DFT results

formula  method  work of separation (WoS) [J m-2]  shortest nearest-neighbour distance across the interface [Å]  interface dipole potential [eV]
Pnnm OsSb2(010)/F-43m InP(110) junction  r2SCAN+rVV10  1.36  2.46  0.00
Fm-3m ThO2(111)/R-3m SrUO4(01-12) junction  r2SCAN+rVV10  1.76  2.42  0.10
I4/mmm Rb2CaH4(001)/F-43m DyNiSb(100) junction  r2SCAN+rVV10  0.90  1.69  -2.92
P42/m La2Pd2O5(110) on C2/c Ta2O5(100)  r2SCAN+rVV10  1.61  1.90  -2.64